Simulation summary

| Compound | Symmetry | System | Method | Remark | Change in relaxed work of separation per S atom (bulk-to-surface segregation energy, negative if embrittling) [eV] | Relative change in relaxed cleavage energy compared with the pristine crystal [%] |
|---|---|---|---|---|---|---|
| Ir | Fm-3m | cleavage fracture on a (111) plane decorated with S_Ir substitutional defects, 3.91 S per nm² or 1 per 4 primitive cells of the plane, neutral cell, cut between atomic planes 2.22 Å apart | r2SCAN+rVV10 on r2SCAN geometries | the same calculation in r2SCAN missed its lab check | -2.60 | -27.6 |
| Rh | Fm-3m | cleavage through a sheet of S on Rh sites in the (111) plane, 4.0 S per nm² or 1 per 4 primitive cells of the plane, neutral cell, cut between atomic planes 2.19 Å apart | r2SCAN+rVV10 on r2SCAN geometries | the same calculation in r2SCAN missed its lab check; r2SCAN probably overstates the clean faces' magnetism | -1.75 | -21.1 |